With rev-vdW-DF2, we obtain for N on S's site in free-standing monolayer MoS2 (2H) under 2% biaxial tension (remark: a lower bound, as the guest's own compounds aren't counted; not checked against measurements) a formation energy in charge state 0, Mo-rich conditions, with N in equilibrium with N2 gas of 0.62 eV and a formation energy in charge state 0, S-rich conditions, with N in equilibrium with N2 gas of 1.94 eV. With LAK on r2SCAN geometries, we obtain for an In atom (bonded to 5 O; 3.58 Å from the defect) at an O vacancy holding one H (charge +1; as H on metal; the missing O was bonded to 1 Ga and 2 Zn; nearest metals Ga at 1.8 Å, Zn at 1.9 Å, Zn at 2.3 Å, Zn at 2.6 Å and Ga at 3.3 Å) in In-Ga-Zn oxide (amorphous, 1:3:6 metal atomic ratio) (remark: such values missed their lab check, which had only other elements; a learned potential made the glass) a ¹¹⁵In quadrupolar coupling constant C_Q of 201 MHz. Calculations on L12 Ir3Zr with r2SCAN with spin–orbit coupling (remark: not checked against measurements) yield a ρ₀λ figure of merit in the constant-mean-free-path approximation of 8.83 ×10⁻¹⁶ Ω m². With DFT (r2SCAN), we obtain for a Ga atom (bonded to 4 O; 2.80 Å from the defect) at interstitial H (charge +1; as a hydroxyl; nearest metals Ga at 2.4 Å, Zn at 2.5 Å, Zn at 2.6 Å, Ga at 2.8 Å and Zn at 3.1 Å) in gallium zinc oxide (amorphous, 1 Ga per 2 Zn) (remark: such values missed their lab check; a learned potential made the glass) a ⁷¹Ga quadrupole coupling C_Q (eQV_zz/h) of -8.9 MHz and an electric-field-gradient (EFG) asymmetry η of 0.27. With a collision-limit estimate on PBE0-D3(BJ), we obtain for the gas-phase reaction Fe(CO)4(PEt3) → Fe(CO)3(PEt3) + CO (remark: not checked against measurements; the functionals disagree widely; a ground state's spin is unsure) a common logarithm of an upper bound on the high-pressure-limit rate constant in s⁻¹ at 200 °C of 0.7, a common logarithm of an upper bound on the high-pressure-limit rate constant in s⁻¹ at 300 °C of 4.1 and a common logarithm of an upper bound on the high-pressure-limit rate constant in s⁻¹ at 400 °C of 6.4. With HSE06-D3//r2SCAN+rVV10, we obtain for XeF2 on α-cristobalite SiO2(101) with 4.9 Si-CH3/nm² (intact molecule, surface coverage 0.61 nm^-2) (remark: not checked against measurements; at best metastable, as a reacted form is lower in r2SCAN+rVV10) a ΔE_ads (negative means binding) of -0.29 eV. With PBEsol + Landauer transport, we obtain for a twin boundary on the (41-54) plane of hcp Ru (remark: the same calculation in r2SCAN missed its lab check) an ASR (area-specific resistance) of 0.623 fΩ m², a 1 − T̄ (T̄ = mean electron transmission probability) of 49.9 % and a Landauer conductance per unit area of 0.8017 ×10¹⁵ S/m². Calculations on thermal ALD of Mo3Si on Si-terminated Mo3Si(110) from MoO2Cl2, then SiHCl3, then H2 (doses: 10 Pa for 2 s then 100 Pa for 10 s then 100 Pa for 10 s, with 5 s purges) with a mean-field microkinetic model on RPBE//rev-vdW-DF2 (worse than guessing on published processes) (remark: this model missed its lab check; some by-products' volatility is assumed; saturation is unsure, as dense layers rebuild the surface; etching; that may be false, as this functional puts deposition too far uphill) yield a net growth per cycle (GPC) of Mo at 400 °C of -0.60 atoms/nm² and a net growth per cycle (GPC) of Si at 400 °C of -0.20 atoms/nm².